Computed values

- half-monolayer (2×1) phase of O in triply coordinated sites on Mo(110), surface Mo atom (bonded to O and 10 Mo, and to C of the adsorbate; 1.0 Å below the adsorbate-free surface's top heavy atom) beside reacted InMe3 (split into CH3In (on Mo) and 2 × CH3 (on Mo)), 0.89 nm⁻² coverage: PBEsol ΔSCF on r²SCAN+rVV10 geometries (remark: its lab check passed, but had no case like this; other products may be lower) BE(Mo 3d5/2) relative to the Fermi edge with single-line experimental calibration 228.09 eV, E_B(Mo 3d5/2) − E_B(substrate Mo 3d5/2) 0.20 eV